DFT results

Al₃B₂As₅ (space group No. 44) / DFT-PBEsol (remark: doubtful) / mean electron mass: 0.30 m_e
MgCu₂SiSSe₃ (space group No. 8) / DFT-r2SCAN / mean electron mass: 0.19 m_e
TaGaOCl₄ (space group No. 5), atomically thin sheet, 1L nanosheet / DFT-HSE06 / mean electron mass: 0.74 m_e
In₃GaSe₃S (space group No. 26) / vdW-DF2 / mean electron mass: 0.10 m_e
ZrSHBr (space group No. 160) / r2SCAN+D3(BJ) / mean electron mass: 0.92 m_e
Lu₄Te₃O₄ (space group No. 12) / mBJ (remark: doubtful) / mean electron mass: 0.06 m_e
In₂Ga₄Te₅Se (space group No. 8), atomically thin sheet, 2-layer-thick film / DFT (LDA) / mean electron mass: 0.22 m_e
In₂AlNP₂ (space group No. 44) / DFT-r2SCAN / mean electron mass: 0.10 m_e
K₃Au₃As₂ (space group No. 166) / DFT-r2SCAN / mean electron mass: 0.27 m_e
rhombohedral dibismuth tritelluride (space group No. 166), atomically thin sheet, 2-layer-thick film / rev-vdW-DF2 / mean electron mass: 0.08 m_e
SiSe2 (space group P-4m2), sheet, 1 layer / LDA+SOC / mean electron mass: 0.24 m_e
Al₃PAs₂ (space group No. 36) / DFT-PBEsol (remark: doubtful) / mean electron mass: 0.31 m_e